PBEsol gives ordered HgGeTe0.5Se0.5 [P21/m] a mean distance from the Te site to its 4 nearest neighbours of 2.880 Å.